First-principles data

An In atom (bonded to 6 O; to 5 O without the defect; 2.65 Å from the defect) at interstitial H (charge -1; as a hydroxyl; nearest metals Zn at 2.5 Å, In at 2.7 Å, In at 2.9 Å, Zn at 3.0 Å and In at 3.4 Å) in amorphous InGaZnO4 of low density (5.24 g/cm³) was studied in HSE06 on r2SCAN geometries (remark: such values missed their lab check, which had only other elements; a learned potential made the glass; the structure isn't a minimum in HSE06; it may ionize in a larger cell; metals trap two of the electrons, and in HSE06 such forms are almost never as stable as charge +1), where its ¹¹⁵In quadrupolar coupling constant C_Q equals 353 MHz.